First-principles data

Task: estimate the r2SCAN+rVV10 result for SrZnSb2 in P4/nmm, No. 129.
Answer: CIE 1976 lightness 62, a* 4, CIELAB b* (+ yellow, − blue) -18 and CIELAB chroma C* 19

Q: What does HSE06 give for Sr2Pb2EuCu3O8 in P4/mmm, No. 123?
A: The computed smallest direct band-gap energy E_g,dir is 1.96 eV.